PBEsol predicts that Hf2TiRu [P4/mmm] (under biaxial strain of +1.5% in the (001) plane, other dimensions fixed) has a density of states within about 0.2 eV of the Fermi energy of 1.371 states/eV per atom, a mean Fermi speed of 2.815 10⁵ m/s, an E_strained − E_unstrained of 7.369 meV/atom and a mean biaxial stress (tension positive) of 5.003 GPa.
r²SCAN+rVV10 predicts that TaPdTe4 [Cm] (+0.5% biaxial strain in the (100) plane) has a density of states within about 0.2 eV of the Fermi energy of 0.532 states/eV per atom, an E_strained − E_unstrained of 0.369 meV/atom and a mean biaxial stress (tension positive) of 0.470 GPa.
PBEsol gives La2Cu2Au3 [C2/m] (at 3 GPa) a density of states within about 0.2 eV of the Fermi energy of 0.593 states/eV per atom.
PBEsol predicts that Fe6AlGe [P-6m2] (ferromagnetic) has a density of states within about 0.2 eV of the Fermi energy of 0.724 states/eV per atom, a spin polarisation near the Fermi level of -16.91 %, a Hill-averaged shear modulus G_H of 72.29 GPa, an aggregate Young's modulus Y (VRH) of 191.5 GPa, a C11 of 281.0 GPa and a C12 of 148.3 GPa.
r²SCAN+D3(BJ) predicts that Nb2ReS6 [Cm] has a density of states within about 0.2 eV of the Fermi energy of 0.389 states/eV per atom, a Hill-averaged shear modulus G_H of 37.39 GPa, an aggregate Young's modulus Y (VRH) of 92.12 GPa and a ν (Hill average) of 0.232.
HISS predicts that NbIr2 [Cmcm] has a density of states within about 0.2 eV of the Fermi energy of 0.603 states/eV per atom.
PBEsol predicts that Mo4AlRuN2 [P-6m2] (uniaxial strain ∥ [11-20]: -1%) has a density of states within about 0.2 eV of the Fermi energy of 0.625 states/eV per atom, an E_strained − E_unstrained of 0.786 meV/atom and an axial stress under uniaxial loading (tensile positive) of -2.386 GPa.
PBEsol predicts that Sn2PbBi2 [I4/mmm] has a density of states within about 0.2 eV of the Fermi energy of 0.505 states/eV per atom.
r²SCAN predicts that WMo2Ni2 [I4mm] (-2.4% uniaxial strain along [001]) has a density of states within about 0.2 eV of the Fermi energy of 0.304 states/eV per atom, an E_strained − E_unstrained of 10.40 meV/atom and an axial stress under uniaxial loading (tensile positive) of -10.29 GPa.
LDA gives VPtSSe3 [P3m1] (constrained to the TaPtSSe3 lattice) a density of states within about 0.2 eV of the Fermi energy of 0.476 states/eV per atom, a spin polarisation near the Fermi level of 64.50 % and a maximum local spin moment of 1.154 Bohr magnetons.
SCAN gives Ta3TiW2C3 [P3m1] a density of states within about 0.2 eV of the Fermi energy of 0.454 states/eV per atom.
PBEsol gives inverse Heusler Fe2CoGe (-2% equibiaxial strain in (110)) a density of states within about 0.2 eV of the Fermi energy of 0.460 states/eV per atom, a mean Fermi speed of 3.846 10⁵ m/s, a spin polarisation near the Fermi level of 31.74 %, a maximum local spin moment of 2.593 Bohr magnetons, a spin-orbit-induced magnetic anisotropy energy (positive for an easy axis) of 0.013 meV/atom and a MCA energy density (+ easy axis, − easy plane) of 0.189 MJ/m³.